First-principles data

| crystal | symmetry | case | theory | remark | result | measured |
|---|---|---|---|---|---|---|
| Sn4S5Se3 | R3m | Nb substituting for Sn (next to 3 S and 3 Se), 1 in 8 | BLYP | doubtful: the moment doesn't fit the electron count, so bands are partly filled on this k-mesh | net μ_spin per cell 0.778 μ_B; maximum local spin moment 0.470 μ_B | - |
| SbTaO4 | Pc | - | DFT (PBEsol) | - | directionally averaged hole effective mass (harmonic mean) 0.838 m_0; GH 52.30 GPa; E_VRH 125.0 GPa; highest zone-center phonon frequency of the computed cell 774.4 cm⁻¹; Poisson's ratio (Voigt–Reuss–Hill average) 0.195; longitudinal sound speed in the polycrystalline material 4.226 km s⁻¹ | - |
| (001) α-chromium metal surface | - | 12.7 Å thick layer | DFT-LDA | doubtful | magnetization M 0.3 μ_B/atom | - |
| (11-20) Ce2NAs surface | R-3m | 3.8 Å thick layer | DFT (PBEsol) | - | work function 2.5 eV | - |
| (001) ordered In0.5Ga0.5Bi surface | P-4m2 | 19.0 Å thick layer | DFT (PBEsol) | doubtful: the k-mesh, or the interpolation on it, may be too coarse | work function 4.2 eV | - |
| ordered Ga0.5Al0.5BN2 | Amm2 | neutral N vacancy defect (next to 2 Al and 2 B), supercell of 32 atoms | HSE06@PBE | - | calculated maximum gap around the Fermi energy 1.986 eV; calculated gap between the highest occupied and lowest unoccupied levels 1.198 eV; net μ_spin per cell 1 μ_B; maximum local spin moment 0.062 μ_B | - |
| barium titanium oxide | Pm | neutral O vacancy defect (next to 2 Ti), biaxially strained by -1% in the (001) plane, supercell of 30 atoms, pure-element chemical potentials | DFT (PBEsol) | - | formation energy 5.6 eV | - |
| SnPbSTe | R3m | neutral Pb vacancy defect, 28-atom supercell, elemental reference states | DFT (PBE) | doubtful: it includes the strain energy of another functional's geometry | formation energy 0.7 eV | - |
| Ga3PN2 | P-1 | - | r2SCAN meta-GGA | - | highest zone-center phonon frequency of the computed cell 737.4 cm⁻¹; energy relative to the composition-weighted average of GaP and GaN in their R-3m forms 4.162 meV atom⁻¹ | - |
| (11-20) ordered CdSe0.5Te0.5 surface | P3m1 | 4.4 Å thick layer | r2SCAN meta-GGA | - | surface energy per unit area 0.2 J m⁻² | - |
| (11-20) ordered Cd0.5Zn0.5Te surface | R3m | 6.8 Å thick layer | DFT (PBEsol) | doubtful: it includes the strain energy of another functional's geometry | surface energy per unit area 0.4 J m⁻² | - |
| metallic lithium | - | (11-20) film, t ≈ 8 Å, outermost Li atoms replaced with Sc | r2SCAN meta-GGA | - | DOS within ~0.2 eV of EF 1.672 states/eV per atom | - |
| titanium monosilicide | - | (110) film, thickness: approx. 7 Å | DFT (PBE) | - | cell length a 3.603 Å; length of lattice vector b 5.096 Å; mean nearest-neighbor separation 2.516 Å; z_max − z_min of the atomic positions 5.889 Å | - |
| rocksalt lithium hydride | - | Pb substitutional on Li, 1 of 27 replaced | LDA (VWN) | - | calculated maximum gap around the Fermi energy 1.509 eV; calculated gap between the highest occupied and lowest unoccupied levels 0.000 eV | - |
| Al2NP | R-3m | - | TPSS | - | DOS within ~0.4 eV of EF 0.183 states/eV per atom | - |
| ordered Hf1.5Zr1.5CN | P1 | - | vdW-DF2 | - | DOS within ~0.4 eV of EF 0.499 states/eV per atom | - |
| (100) CoRh surface | Pmmn | 9.1 Å thick layer | optB88-vdW | - | DOS within ~0.2 eV of EF 1.661 states/eV per atom; degree of spin polarisation around EF -12.36 %; maximum local spin moment 1.843 μ_B | - |
| ordered Ge0.75Si0.25O2 | R-3 | Sb substitutional on Ge, 1 of 6 replaced | SCAN | - | net μ_spin per cell 0.918 μ_B; maximum local spin moment 0.300 μ_B | - |
| Ni2FeBi3S8 | R-3m | - | HSE06 hybrid DFT | doubtful | magnetization M 0.1 μ_B/atom | - |
| (001) pyrite-type zinc disulfide surface | - | 12.0 Å thick layer | PW91 | - | ionization energy 5.2 eV | - |
| (110) scandium monogermanide surface | Cmcm | 11.1 Å thick layer | DFT (PBEsol) | - | DOS within ~0.2 eV of EF 0.563 states/eV per atom | - |
| (110) WHf surface | Pm-3m | 9.3 Å thick layer | DFT-LDA | doubtful: it includes the strain energy of another functional's geometry | surface energy per unit area 2.4 J m⁻² | - |
| (11-20) hexagonal delafossite CuScO2 surface | - | 4.9 Å thick layer | r²SCAN+D3(BJ) | - | ionization energy 4.1 eV | - |
| NbTiBa2S6 | P-3m1 | - | r2SCAN meta-GGA | doubtful: the cell and its end members may not have kept one structure | energy relative to the composition-weighted average of BaTiS3 and BaNbS3 in their P63/mmc forms -20.64 meV atom⁻¹ | - |
| PbMgSe2 | R-3m | - | WC | - | calculated band gap 0.7 eV | - |
| (11-20) B2AsSb surface | R3m | 3.5 Å thick layer | r2SCAN meta-GGA | doubtful: it includes the strain energy of another functional's geometry | surface energy per unit area 0.9 J m⁻² | - |
| Mo | Im-3m | - | optB88-vdW | - | DOS within ~0.4 eV of EF 0.672 states/eV per atom | - |
| (110) CrTiN2 surface | P4/mmm | 8.3 Å thick layer | DFT (PBEsol) | - | surface energy per unit area 1.4 J m⁻² | - |
| (010) SnHfO4 surface | Pnc2 | 4.9 Å thick layer | SevenNet-l3i5 (machine-learned potential) | - | surface energy per unit area 1.6 J m⁻² | - |
| ScTaMnCo | P4mm | (110) surface, 6.5 Å film | DFT (PBE) | doubtful: it includes the strain energy of another functional's geometry | surface energy per unit area 2.2 J m⁻² | - |
| (100) alpha-cristobalite silicon dioxide surface | P4_12_12 | 10.2 Å thick layer | PBE0@PBE | - | ionization energy 8.9 eV | SiO2 (amorphous): ionisation energy = 9.4 eV |
| ordered Sn0.5Ge0.25Si0.25O2 | C2/m | - | DFT (PBE) | - | average distance from Sn to its 6 nearest neighbors 2.067 Å | - |